We ran LDA on La2Zr2O7 (Fd-3m) (remark: doubtful) and found that its hole effective mass mh* harmonically averaged over directions is 0.794 m₀.
When delta-Pd2Al3 (P-3m1) (+1.12% shear strain between [0001] and [11-20]) is calculated with revTPSS, the electronic DOS in a window of about ±0.2 eV centered on the Fermi energy is 0.239 states/eV per atom.